Calculated properties

Formula & Space group & Functional & Result \\
\hline
K₃CuBe₂As₃ & P6̄2m & the learned potential PET-MAD, at its own relaxed structure and not DFT's & MLIP-relaxed volume 23.18 Å3/atom; formation energy from a machine learning potential at its own optimized geometries -0.443 eV/atom; ΔE_MLIP vs. competing phases (all phases MLIP-relaxed) 61 meV per atom \\
CaIrO3-type NaCoF₃ & - & spin-polarised G₀W₀@HSE06 (with PBE+U's spin-orbit coupling added) & energy separation between spin-up and spin-down conduction band minima from one-shot GW on HSE06 with spin-orbit interaction 0.00 eV; QP band gap E_g (G0W0/HSE06, with SOC) 7.61 eV; E(lowest empty d) − E_CBM (G₀W₀/HSE06 + SOC) 0.49 eV \\
IrTeBr & R3m & r2SCAN+rVV10 & theoretical density 8.60 g cm⁻³; formation energy ΔE_cp relative to the most competing phases 38 meV per atom; cohesive energy (E_coh) 4.16 eV/atom \\
Ba₆Au₂Pb & Immm & r2SCAN meta-GGA & theoretical density 6.20 g cm⁻³; formation energy ΔE_cp relative to the most competing phases 38 meV per atom; cohesive energy (E_coh) 3.01 eV/atom; D(E_F) 0.89 per eV per atom \\
RbPd₃Te₆ & P3̄1m & the learned potential PET-MAD, at its own relaxed structure and not DFT's & MLIP-relaxed volume 36.01 Å3/atom; ΔE_f (MLIP-only relaxation) -0.449 eV/atom; ML-predicted energy above hull at the ML-relaxed geometry 65 meV per atom \\
TaIr7 & P4/mmm & r2SCAN meta-GGA & net magnetic moment μ 0.00 Bohr magnetons per atom \\
CaAl₂Ge₂ & P3̄m1 & r2SCAN meta-GGA & E_f -0.48 eV/atom \\
Ga₂AlTe₃ & Cm & r2SCAN+rVV10 & theoretical density 4.94 g cm⁻³; cohesive energy (E_coh) 3.32 eV/atom \\
BaAl2S4 & P3121 & r2SCAN meta-GGA & theoretical density 2.95 g cm⁻³; formation energy ΔE_cp relative to the most competing phases 159 meV per atom; cohesive energy (E_coh) 4.58 eV/atom \\
WICl₂ & Fdd2 & PBE, unrelaxed & mean altermagnetic band splitting calculated with PBE 0.043 eV; maximum altermagnetic spin splitting (PBE) 0.20 eV; max. site magmom (PBE) 1.76 Bohr magnetons \\
antiperovskite lithium oxide bromide & - & GGA-PBE & net magnetic moment μ 0.00 Bohr magnetons per atom \\
SrFeReN4 & P-42c & r2SCAN meta-GGA & net magnetic moment μ 0.00 Bohr magnetons per atom \\
CsTlCl₃ (cesium thallium trichloride) & Fm3̄m & a fit to the RPA's screening (on r2SCAN's bands) & screening wave vector 1.11 Å⁻¹ \\
Mn2ReTcO6 & R3 & r2SCAN+U & E_f -1.80 eV/atom \\
Fe₃InN & Pm3̄m & r2SCAN meta-GGA & maximum local magnetic moment 2.29 Bohr magnetons; saturation magnetization 0.00 T; absolute spin polarisation at the Fermi level 0.0 %; E(lowest non-FM order) − E(FM) -14 meV per magnetic atom \\
AgCrF5 & C2/c & r2SCAN meta-GGA & maximum local magnetic moment 2.14 Bohr magnetons; saturation magnetization 0.25 T; E(lowest non-FM order) − E(FM) 1 meV per magnetic atom \\